compound  method  remark  E_segr vs the same defect in bulk RhAl (<0 = bound) [eV]
migration of the complex of substitutional S and a vacancy on Al sites along the Σ3 (111) symmetric tilt grain boundary about [1-10] in CsCl-structured RhAl  r2SCAN meta-GGA  not checked against measurements  -1.97